An H atom (of a hydroxyl; nearest O at 0.984 and 1.78 Å; its O has In at 2.24 Å (which has 5 O), In at 2.26 Å (6 O), In at 2.32 Å (6 O)) at interstitial H (charge -1; as a hydroxyl; nearest metals In at 2.3 Å, Zn at 2.5 Å, In at 2.6 Å, Zn at 2.8 Å and In at 2.9 Å) in amorphous InGaZnO_x (In/Ga/Zn molar ratio 4/2/3) was studied in HSE06 on r2SCAN geometries (remark: such values missed their lab check, which had only other elements; a learned potential made the glass; metals trap two of the electrons, and in HSE06 such forms are almost never as stable as charge +1; includes a lasting rearrangement of the glass), where its C_Q(²H) equals 0.240 MHz and its asymmetry ηQ of the quadrupole coupling tensor equals 0.02.